## tetragonal GeTe(001) (space group P4/m), 9.9 Å thick layer
DFT (LDA) results
valence band maximum below the vacuum level: 5.2 eV

## rhombohedral ZnGaInO$_{4}$ (space group R3m), Au incorporated on the Zn sublattice (AuZn), 1/4 substitution
DFT-r2SCAN results
a-axis lattice constant: 3.354 Å
c-axis lattice parameter: 25.73 Å
average distance from the impurity site to the 4 nearest atoms: 2.221 Å
lattice volume change on a per-atom basis: 2.491 %

## rhombohedral SbSeCl (space group R-3m), 2D form, 1 monolayer
HSE06+D3 results
calculated VBM–CBM gap: 1.9 eV

## cubic Au$_{2}$CaBa(110) (space group Fm-3m), 10.7 Å thick layer
DFT-HSE06 results
vacuum work function: 2.2 eV